* InGaAl2BSb5 in #8: HSE06 hybrid DFT electron band mass 0.12 m0
* PtAg3 in #221: HSE06 hybrid DFT Fermi velocity averaged over the Fermi surface 11.55 10⁵ m/s
* C7H10O5 in P21: r²SCAN+D3(BJ) (remark: without LO-TO splitting) top zone-centre optical mode 3334 1/cm
* RbBiV2O6 in I-42m: PET-OMat-S (machine-learned potential) cell volume per atom 12.2 Å3/atom
* KHCl2 in #140: DD-PBE0 computed min. direct gap 8.805 eV
* Al3Sc2In2N7 in #139: B1WC computed band gap E_g 1.68 eV
* TiMnO3-II, -0.8% (0001) biaxial strain: DFT-LDA magnetic moment per atom 0.00 μB per atom
* LaAu2Zn2 in I4/mmm: MACE-MPA-0 (machine-learned potential) (remark: without LO-TO splitting) top zone-centre optical mode 142 1/cm
* Zn3GaFeO6 in #160, keeping the Zn3InFeO6 lattice: DFT (PBEsol) electronic density of states near the Fermi level (within about 0.4 eV) 0.271 states/eV per atom, spin polarization P close to the Fermi level -53.58 %, highest spin moment of any atom 2.239 μ_B
* β-Al2TiO5 in Cmcm, +2% uniaxial strain along [001], other dimensions held: vdW-DF2 computed min. direct gap 3.298 eV
* C10H22 in P-1: optB88-vdW (remark: doubtful: it includes the strain energy of another functional's geometry) formation energy -0.19 eV per atom
* PdPtS4 in #29, keeping the PdPtSe4 lattice: r²SCAN-L (remark: doubtful: a control may not isolate what it is meant to, or may not be quite as described) electronic density of states near the Fermi level (within about 0.4 eV) 0.593 states/eV per atom
* Hf2VNi3 in R-3m: HSE06 hybrid DFT computed band gap E_g 0.00 eV
* SrNbB4 in P6/mmm: DFT (PBEsol) electronic density of states near the Fermi level (within about 0.2 eV) 0.302 states/eV per atom, Voigt–Reuss–Hill shear modulus 172.8 GPa, E_VRH 393.9 GPa, elastic modulus C11 459.2 GPa, elastic modulus C12 47.88 GPa, elastic modulus C13 68.92 GPa
* UAg2Si2 in #139: PET-OMat-S (machine-learned potential) bulk elastic modulus 103 GPa
* U2CoS5 in C2/c, +4.5% biaxial strain in the (001) plane, other dimensions held: HISS highest spin moment of any atom 1.869 μ_B